Simulation summary

Task: estimate the r²SCAN+rVV10 result for a bilayer of WSiGeN4 (N-Si-N-W-N-Ge-N from the bottom) in AbBcBbA AbBcBbA stacking (sites lettered from the bottom, anions in capitals) (remark: not checked against measurements).
Answer: ΔE relative to AbBcBbA BcCaCcB stacking 70.10 meV per unit cell, d_int (distance between the layers' facing atomic planes) 3.461 Å and potential step (top vacuum minus bottom vacuum) -996.2 mV

Task: estimate the r²SCAN+rVV10 result for a bilayer of WSiGeN4 (N-Si-N-W-N-Ge-N from the bottom) on WSi2N4 with its upper layer shifted 5/6 of the cell's long diagonal from AbBcBbA AbBcBbA stacking (sites lettered from the bottom, anions in capitals, strained to a common lattice, AbBcBbA BcCaCcB is at 1/3) (remark: not checked against measurements).
Answer: ΔE relative to AbBcBbA BcCaCcB stacking 40.42 meV per unit cell, d_int (distance between the layers' facing atomic planes) 3.271 Å and potential step (top vacuum minus bottom vacuum) -581.8 mV

Q: What does HSE06-D3(BJ) on r²SCAN+rVV10 geometries give for a parallel bilayer of MoSi2N4 in AbBcBbA AbBcBbA stacking (under +4% biaxial strain, stacking listed bottom to top, anions in uppercase) (remark: not checked against measurements; sensitive to the layer spacing, which this method didn't relax)?
A: The ΔE relative to AbBcBbA BcCaCcB stacking is 106.67 meV per unit cell.